## IrCoGeSi [P21], (100) surface, 18.8 Å film
GGA-PBE results
γ_surf: 1.16 J/m^2

## (112̄0) CoNiO₂ surface [#166], thickness t = 4.2 Å
PET-OMat-S (machine-learned potential) results
γ_surf: 0.94 J/m^2

## (110) B1 PbS surface, thickness t = 12.7 Å
GGA-PBE results
γ_surf: 0.28 J/m^2

## cubic Ag2O [Pn-3m], (111) surface, 5.4 Å film
r²SCAN results
remark: doubtful: it includes the strain energy of another functional's geometry
γ_surf: 0.65 J/m^2

## (112̄0) MoN₂Zr surface [#187], thickness t = 7.5 Å
GGA-PBE results
γ_surf: 1.50 J/m^2

## AlGaN2 [P-4m2], (100) surface, 14.1 Å film
GGA-PBE results
remark: doubtful: it includes the strain energy of another functional's geometry
γ_surf: 2.00 J/m^2

## (100) GaLiSSe surface [#31], thickness t = 3.9 Å
PET-OMat-S (machine-learned potential) results
γ_surf: 0.19 J/m^2

## (112̄0) AlIn₃P₄ surface [#156], thickness t = 8.1 Å
PET-OMat-S+D3(BJ) (machine-learned potential) results
γ_surf: 0.77 J/m^2

## (112̄0) AlBN₂ surface [#156], thickness t = 4.3 Å
r²SCAN results
γ_surf: 1.57 J/m^2

## (101̄0) hexagonal Br₃CdCs surface, thickness t = 19.8 Å
r²SCAN results
γ_surf: 0.10 J/m^2

## (101̄0) anti-NiAs-type NNb surface, thickness t = 7.7 Å
r²SCAN results
γ_surf: 2.39 J/m^2

## (010) Al₂Cu surface [#65], thickness t = 5.8 Å
GGA-PBEsol results
γ_surf: 1.27 J/m^2

## (010) NbSb₂ surface [#12], thickness t = 5.4 Å
GGA-PBEsol results
γ_surf: 1.41 J/m^2

## (100) O₄SiSn surface [#113], thickness t = 6.8 Å
rigid-ion Morse (force field) results
γ_surf: 1.56 J/m^2

## LaAu2Sn [Fm-3m], (110) surface, 7.7 Å film
GGA-PBE results
γ_surf: 0.71 J/m^2

## (112̄0) Sb₂SiZn surface [#160], thickness t = 8.6 Å
GGA-PBEsol results
remark: doubtful: it includes the strain energy of another functional's geometry
γ_surf: 0.51 J/m^2

## tetrataenite (FeNi), (101) surface, thickness t = 6.1 Å
MACE-MPA-0 (machine-learned potential) results
γ_surf: 2.13 J/m^2

## (001) Ag₂Mg surface [#63], thickness t = 11.9 Å
WC results
remark: doubtful: it includes the strain energy of another functional's geometry
γ_surf: 0.92 J/m^2

## (010) HfSi₄V surface [#38], thickness t = 8.9 Å
GGA-PBE results
γ_surf: 1.64 J/m^2

## (101̄0) AlN surface, thickness t = 8.1 Å
PET-OMat-S (machine-learned potential) results
γ_surf: 2.14 J/m^2

## (112̄0) Al₃AsSb₂ surface [#156], thickness t = 10.6 Å
MACE-MPA-0+D3(BJ) (machine-learned potential) results
γ_surf: 0.73 J/m^2

## (110) c-BN surface, thickness t = 5.1 Å
r²SCAN results
γ_surf: 2.85 J/m^2

## (101̄0) CNTi₂ surface [#166], thickness t = 5.2 Å
GGA-PBEsol results
γ_surf: 3.90 J/m^2

## BeFeNiSi [F-43m], (110) surface, 7.6 Å film
PET-OMat-S (machine-learned potential) results
γ_surf: 2.03 J/m^2